Relaxed structures from a DFT study of the aqueous cleavage of the Si-Ge bond of Si(OH)3-GeH3 (a cluster model of SiGe) by acid hydrolysis with H3O⁺; 3 further explicit waters

They can include metastable forms and fragments. Learned potentials proposed many of the starting structures.

The reactants' complex (1 Ge, 15 H, 7 O and 1 Si atoms, charge +1, singlet), relaxed in B3LYP-D4 in a continuum of water:
24
pbc="F F F"
O -0.588 -1.607 -0.053
Si -1.194 -0.226 -0.726
O 0.02 0.389 -1.661
O -1.382 0.84 0.522
Ge -3.208 -0.598 -1.946
O 2.711 0.26 -1.05
O 1.164 -1.678 2.082
O 0.653 2.271 1.716
O 2.451 0.458 1.492
H -0.501 -2.407 -0.596
H -2.113 0.721 1.15
H 3.086 -0.586 -1.342
H -3.005 -1.746 -2.952
H -4.346 -0.972 -0.979
H -3.6 0.679 -2.713
H 1.775 1.228 1.595
H 0.675 -1.626 2.918
H 1.771 0.251 -1.347
H -0.153 1.161 -2.223
H 0.478 -1.703 1.374
H -0.111 1.848 1.259
H 0.846 3.078 1.212
H 1.956 -0.395 1.785
H 2.614 0.358 0.481

The products' complex (1 Ge, 15 H, 7 O and 1 Si atoms, charge +1, singlet), relaxed in B3LYP-D4 in a continuum of water:
24
pbc="F F F"
O -1.966 2.585 0.864
Si -1.207 1.424 0.012
O -1.37 1.586 -1.616
O 0.439 1.476 0.147
Ge 1.204 -0.947 3.012
O 0.379 0.162 -3.296
O -0.348 -2.19 -0.172
O -1.829 0.042 0.591
O 1.48 -0.624 -1.17
H -1.826 3.516 0.635
H -2.262 1.559 -1.997
H 0.818 1.555 1.038
H 2.185 -0.964 1.828
H 0.509 0.425 3.081
H 0.147 -2.049 2.818
H 0.926 0.734 -3.857
H -0.27 0.759 -2.857
H 1.114 -0.359 -2.115
H -0.088 -2.715 0.603
H -0.763 -2.816 -0.788
H -1.386 -0.802 0.34
H 1.973 -1.198 4.321
H 1.286 0.182 -0.61
H 0.853 -1.339 -0.81

An intermediate (1 Ge, 15 H, 7 O and 1 Si atoms, charge +1, singlet), relaxed in B3LYP-D4 in a continuum of water:
24
pbc="F F F"
O -0.189 0.831 -2.126
Si 0.15 -0.585 -1.318
O 1.363 -0.455 -0.122
O 1.14 -1.243 -2.551
Ge -1.436 -2.362 -1.098
O 1.683 1.441 1.477
O -0.253 2.955 0.743
O -1.032 0.335 0.124
O -0.934 -0.787 2.554
H 0.195 0.861 -3.015
H 2.223 -0.794 -0.418
H 1.301 -2.197 -2.514
H -0.939 -3.658 -1.781
H -1.751 -2.709 0.374
H -2.775 -1.977 -1.767
H 0.973 2.135 1.229
H 2.562 1.837 1.333
H 1.566 0.631 0.808
H -0.732 3.445 1.432
H -0.061 3.599 0.041
H -0.873 1.298 0.247
H -0.989 -0.071 1.034
H -1.169 -1.72 2.424
H -0.024 -0.81 2.89

An intermediate (1 Ge, 15 H, 7 O and 1 Si atoms, charge +1, singlet), relaxed in B3LYP-D4 in a continuum of water:
24
pbc="F F F"
O 1.78 -0.8 -0.432
Si 1.833 -0.098 1.058
O 0.874 -0.81 2.144
O 1.306 1.448 0.821
Ge -2.175 -1.95 0.296
O 0.576 0.125 -2.514
O -1.092 2.267 0.32
O 3.379 -0.144 1.55
O -1.699 0.66 -1.532
H 2.056 -1.724 -0.549
H -0.044 -1.096 1.93
H 1.907 2.093 0.412
H -1.377 -3.312 0.077
H -1.537 -1.658 1.745
H -3.49 -2.622 0.89
H 1.022 0.937 -2.821
H 1.093 -0.234 -1.71
H -0.377 0.378 -2.179
H -1.682 2.141 1.087
H -0.158 1.95 0.581
H 3.619 0.124 2.45
H -1.969 -0.206 -1.036
H -2.426 0.887 -2.138
H -1.417 1.644 -0.451
